DFT results

FeReO5 [P4/n]; PBE+U; calculated gap between filled and empty bands at the mesh's k-points, which can be wider than the band gap (0 if under 0.1 eV): 1.56 eV
CdZn2SeTe2 [Cm], +1.2% biaxial strain in the (010) plane; DFT (PBEsol); hole mass (harmonic mean over directions): 0.155 m_e; energy relative to the unstrained cell: 2.291 meV/atom; mean in-plane stress, positive in tension: 1.095 GPa
Hf2TiS3Se3 [Cm], -1.5% biaxial strain in the (001) plane; rev-vdW-DF2; volume: 21.9 Å³ per atom
ordered Ba0.5Sr0.5F2 [R-3m]; DFT (PBEsol) (remark: without LO-TO splitting); highest zone-center phonon: 304 cm⁻¹